Simulation summary

According to SevenNet-l3i5 (machine-learned potential), As2SiO5 [#36] has a lowest zone-centre optic mode frequency (negative when imaginary) of 68.30 cm⁻¹.
At the MACE-MPA-0 (machine-learned potential) level, HfMn4Al8 [#139] shows a lowest zone-centre optic mode frequency (negative when imaginary) of 66.10 cm⁻¹.
At the PET-OMat-S (machine-learned potential) level, ordered Sn0.5Ge0.25Si0.25 [#25] (+2% isotropic strain within the (001) plane) shows a lowest zone-centre optic mode frequency (negative when imaginary) of 60.00 cm⁻¹.
At the SevenNet-l3i5 (machine-learned potential) level, AgLiTaNbO6 [#146] shows a lowest zone-centre optic mode frequency (negative when imaginary) of 68.17 cm⁻¹.